compound  system  theory  remark  result
aqueous [SnF3(OH)(H2O)2]  octahedral, singlet  B3LYP-D4/C-PCM with no outer waters  -  harmonic frequency of the highest-energy normal mode 3781 cm^-1
amorphous In-Ga mixed oxide with a molar In-to-Ga ratio of 1:1  O atom (bonded to 2 In and 1 Ga at 1.88 to 2.32 Å), quenched structure 1, no defects  LAK on r2SCAN geometries  such values missed their lab check; a learned potential made the glass  ¹⁷O NMR quadrupolar coupling parameter C_Q 4.56 MHz
amorphous Si3N4 with 4.3 NH2 and 4.3 NH per nm²  bis(ethylcyclopentadienyl)ruthenium adsorbed on a full inhibitor layer of benzotriazole (bound by benzotriazole + NH2* → C6H4N3* + NH3; 3.4 per nm²), less one molecule per cell,, 1.16 nm² cell  transition-state theory on HSE06-D3(BJ)//r2SCAN+rVV10  not checked against measurements; one patch of a glass that a learned potential made; the slab has a lower form; with estimated vibrations  Arrhenius activation energy for molecular desorption (250 °C) 1.00 eV; log10 of the rate constant for non-dissociative desorption in s⁻¹ at 150 °C 6.3; log10 of the rate constant for non-dissociative desorption in s⁻¹ at 250 °C 8.6; log10 of the rate constant for non-dissociative desorption in s⁻¹ at 350 °C 10.1
Si  nearest-neighbor As_{Si}–Zn_{Si} pair, charge +1, spin 1, about C3v symmetry, nucleus: Zn with 3 Si at 2.43 to 2.44 Å and 1 As at 2.44 Å, part of the defect and with the most spin  HSE  the ground state is unsure; probably depends on the cell's size  quadrupole coupling constant of ⁶⁷Zn -5.01 MHz; asymmetry of the EFG tensor 0.00; Voronoi spin population of the atom 0.233 electrons; spin-up minus spin-down s occupation in the atom's PAW sphere -0.006 electrons; integrated p spin density inside the atomic PAW sphere 0.115 electrons; d-projected spin magnetization within the atom's PAW sphere 0.014 electrons
GeH₄ adsorbed on bare α-quartz SiO₂(0001) with siloxane-bridge termination  molecular adsorption, coverage 0.70 nm⁻²  r2SCAN+rVV10  -  surface deformation energy 0.00 eV; E_def(adsorbate) 0.00 eV; adsorbate-surface interaction energy E_int at the adsorbed geometry -0.17 eV; Ec^nl contribution to E_ads -0.12 eV; change in zero-point energy upon adsorption 0.03 eV; highest adsorbate harmonic frequency 2181 cm^-1
glassy AlN  reaction Al-N + H2O → Al-OH + H-N of one molecule with one Al-N bond, single 1.86 Å bond chosen for low ETS, 4 N around the attacked Al and 4 Al around the leaving N, whose other bonds make 86°, 107° and 162° with this one  r2SCAN+rVV10  a learned potential made the glass; other bonds change too; the molecule falls apart with no barrier; the attacked bond doesn't fully break  zero-point vibrational energy correction to the reaction energy (isolated molecule and bare glass as reactants) 0.10 eV
reaction 3 Rh(Me-amd)(CO)2(g) + 8 SiH3Cl(g) → Rh3Si4(s) + 3 CH3NCCH2(g) + 4 SiCl2(g) + 3 HCN(g) + 6 CO(g) + 33/2 H2(g)  Me-amd: N,N'-dimethylacetamidinate  r2SCAN+rVV10//rev-vdW-DF2  this method missed its lab check, putting depositions too far uphill  ZPE-uncorrected reaction energy (electronic energies only) 15.90 eV; ΔrG at 200 °C, pi = 1 bar for every gas 0.18 eV; ΔrG at 300 °C, pi = 1 bar for every gas -2.61 eV; ΔrG at 400 °C, pi = 1 bar for every gas -5.42 eV
amorphous InGaZnO_x (In/Ga/Zn molar ratio 5/1/6)  O atom (bonded to 2 In and 2 Zn; 3.32 Å from the defect) at interstitial H (charge -1; as a hydroxyl; nearest metals In at 2.5 Å, In at 2.6 Å, Zn at 2.6 Å, Zn at 2.7 Å and In at 2.9 Å)  r²SCAN  not checked against measurements; a learned potential made the glass; it may ionize in a larger cell; metals trap two of the electrons, and in HSE06 such forms are almost never as stable as charge +1; includes a lasting rearrangement of the glass; without the cell's charged background, about 0.2 eV higher per unit of positive charge; with the core hole its sign may differ  O 1s XPS binding energy shift (initial-state approximation) referenced to the mean of all O sites in the defect-free film 0.15 eV; change in the atom's initial-state O 1s binding energy on introducing the defect 0.00 eV
an interstitial O2 molecule in amorphous In-Zn oxide (In:Zn = 5:1)  at a site beside a void where it rests at charge 0 as a triplet O2 molecule, with O bonded to no metal, and O bonded to no metal  DD-PBE0  a learned potential made the glass; not checked against measurements, and a related check on crystals missed; one site in one model  effective two-electron correlation energy (U_eff) 0.11 eV
β-Ga₂O₃ (010), clean surface  reaction GaCl3* + CO(g) → GaCl3(CO)* at a top Ga atom (originally bonded to 3 O), 1.37 nm² supercell  r2SCAN+rVV10  not checked against measurements; a state may be metastable; the surface is metastable, as it has a lower form  ΔE of ligand uptake 0.80 eV
4H-SiC  Se_{C} defect, 4H, hex. C lattice site, uncharged  r²SCAN  -  smallest eigenvalue of the on-site force-constant matrix of Se 16.1 eV/Å²; on-site IFC of Se (intermediate axis) 22.1 eV/Å²; maximum principal value of the onsite force-constant tensor Φii of the selenium atom 22.2 eV/Å²
amorphous SiO₂ with one OH group to six Si, containing one interstitial In atom  net charge +2, Fermi energy at midgap, cell average over ground-state sites  PBEsol on r2SCAN geometries  not checked against measurements; the glass is a bond-switching model  insertion energy relative to bulk In 3.07 eV; solution energy (atomic In reference) 0.35 eV
amorphous phase of InGaZnO₄ (270 K/ps quench)  O atom (bonded to 1 In, 1 Ga and 1 Zn; 3.73 Å from the defect) at an O vacancy holding two H (charge 0; as two H on metals; the missing O was bonded to 2 Ga and 1 Zn; nearest metals Zn at 1.8 Å, Ga at 2.0 Å, Ga at 2.2 Å, In at 3.6 Å and Zn at 3.7 Å)  HSE06 on r2SCAN geometries  such values missed their lab check; a learned potential made the glass; includes a lasting rearrangement of the glass  ¹⁷O NMR quadrupolar coupling parameter C_Q 5.29 MHz
PtO₂ on Pt(111)  -  RPBE//rev-vdW-DF2  the same calculation in rev-vdW-DF2 missed its lab check  adsorbate binding energy (negative = attractive) -1.76 eV; formation energy with Pt(s), H₂O(g) and H₂(g) as reference states 3.69 eV
H_i defect in amorphous In-Ga-Zn oxide, cation ratio In:Ga:Zn = 2:2:1  O of the OH group coordinated to 1 In + 1 Zn, avg. of 3 sites, εF at CBM, vs. 1/2 H₂  HSE  a learned potential made the glass; not checked against measurements  E_form, charge state +1 -0.84 eV
third intermediate in the aqueous cleavage of the Si-O bond of Si(OSiH3)(OH)2-OSiH3 (a cluster model of SiO2) by water (helped by F⁻)  3 further explicit waters, etchant at 1 mol/L, associative path; at this point: adduct  B3LYP-D4/C-PCM  -  d(Si–O) for the bond to the leaving group 1.976 Å
aqueous cleavage of the Ge-O bond of GeH(GeH3)2-OH (a cluster model of germanium) by F⁻  3 additional explicit water molecules, 1 M etchant, associative mechanism  B3LYP-D4/C-PCM  this method missed its lab check; rough, as its top isn't a saddle  increase in Gibbs energy at 25 °C across the pair of points setting the barrier in ωB97M-V 86.7 kJ/mol
non-polar Pbcn phase of HfO₂ with 12.5% of the cations replaced by In and 3.12% of the O sites vacant for charge compensation  0 GPa, Hf₂₈In₄O₆₂ quasirandom supercell, single configuration  HSE06 on r2SCAN+rVV10 geometries  not checked against measurements  top of the occupied states relative to that of the polar Pca2_1 phase, anion-aligned -0.37 eV; anion-aligned conduction band edge, with the polar Pca21 phase's conduction band edge as zero -0.72 eV
the reaction dmbd* → CH3C(CH)C(CH2)CH3* + H* on Ru(0001)  dmbd: 2,3-dimethylbutadiene  rev-vdW-DF2  -  C-H separation at the saddle point for the dissociating bond 1.56 Å; transition-state imaginary-mode wavenumber with immobile slab atoms, sign dropped 814 cm^-1; net Bader charge of the adsorbate at the transition state -0.61 e; ZPE difference between transition state and initial state -0.13 eV
amorphous In-Ga mixed oxide with a molar In-to-Ga ratio of 1:2  Ga atom (with a share of the trapped electrons; neighbours O at 1.88, 1.97, 1.98 and 1.99 Å; nearest metal Ga at 2.72 Å; 1.74 Å from the defect) at an O vacancy (charge 0; the missing O was bonded to 1 In and 2 Ga; nearest metals Ga at 1.6 Å, Ga at 1.7 Å, In at 2.2 Å, In at 3.3 Å and Ga at 3.5 Å)  LAK on r2SCAN geometries  such values missed their lab check; a learned potential made the glass  gallium-71 quadrupolar coupling C_Q 23.7 MHz; asymmetry ηQ of the quadrupole coupling tensor 0.71
initially bare TiN(100) after substitution of 1.4 N per nm², each by 3 Cl  0.71 nm² supercell  r2SCAN+rVV10  -  average Bader charge on added Cl atoms coordinated to 1 Ti -0.63 e; mean Cl-Ti bond length for added Cl bonded to 1 Ti 2.284 Å
abstraction reaction Hf(CH₃O)₄ + H → Hf(CH₃O)₃(HCHO) + H₂ in the gas phase  -  ωB97M-V//ωB97X-D3(BJ)  this method missed its lab check on transition metals' reaction enthalpies  enthalpy of reaction at 298 K -38.9 kJ/mol; Gibbs free energy of reaction at 100 °C and 1 bar -59.1 kJ/mol; Gibbs free energy of reaction at 200 °C and 1 bar -65.0 kJ/mol; Gibbs free energy of reaction at 300 °C and 1 bar -71.1 kJ/mol; Gibbs free energy of reaction at 400 °C and 1 bar -77.4 kJ/mol
W(110) with a terrace Cl coverage of 0.9 nm⁻²  etch step *WO2Cl + *Cl → WO2Cl2(g) (the W is an adatom, and takes Cl from the terrace), 1.13 nm² supercell  rev-vdW-DF2//r2SCAN+rVV10  not checked against measurements  reaction energy with the separated products as the final state 4.71 eV; ΔE_rxn before desorption of the products 0.75 eV; product desorption energy 3.97 eV
a single Co adatom on one layer of pseudomorphic Ag on Mo(110)  -  RPBE  not checked against measurements; the clean slab's structure differs between functionals; the added element's arrangement is assumed  hopping diffusion barrier E_hop along the lowest-barrier direction 0.235 eV; exchange-mechanism migration barrier of the adatom at the surface 0.485 eV